## Ca2AlTaO6 in Fm-3m
DFT-LDA results
mean electron mass: 0.72 electron masses